{"compound": "PbGe₃O₈", "space_group": "#71", "system": "on the lattice of PbSi3O8", "method": "GGA-PBEsol", "calculated VBM–CBM gap [eV]": 1.9}
{"compound": "AlHf", "space_group": "#51", "method": "MACE-MPA-0 (machine-learned potential)", "energy relative to the P6̄m2 ordering [meV atom⁻¹]": -108.3}
{"compound": "Si₂GeO₆", "space_group": "#5", "method": "HSE06@PBE", "calculated VBM–CBM gap [eV]": 6.5}
{"compound": "VNaS₂", "space_group": "#164", "method": "r2SCAN meta-GGA", "highest spin moment of any atom [μB]": 1.762}
{"compound": "ZnSnTe₂", "system": "atomically thin sheet, +1.5% biaxial strain in its plane", "method": "GGA-PBEsol", "reciprocal of the direction-averaged inverse hole effective mass [m0]": 0.788, "E_strain [meV atom⁻¹]": 3.023, "average in-plane stress (tensile positive) [N/m]": 0.906}
{"compound": "SnAl₃La₂", "space_group": "#25", "method": "PET-OMat-S (machine-learned potential)", "lowest optical-branch frequency at the BZ center (negative for an imaginary mode) [cm-1]": 40.08}
{"compound": "GeNbAsO₆", "space_group": "#149", "method": "GGA-PBE", "remark": "doubtful", "mean electronic dielectric constant ε∞": 6.150, "zero-frequency electronic refractive index (directional average)": 2.480}
{"compound": "Ti₂CSi", "space_group": "#25", "method": "GGA-PBE", "D(E) averaged from about 0.2 eV below to about 0.2 eV above EF [states/eV per atom]": 0.570, "mean carrier speed at the Fermi energy [10⁵ m/s]": 2.366}